| crystal | space group | method | remark | excess enthalpy over a mechanical mixture of Pm3̄m BeTi and Pm3̄m RuTi [meV/atom] |
|---|---|---|---|---|
| Be3RuTi4 | Im-3m | WC | doubtful: it includes the strain energy of another functional's geometry | 43.05 |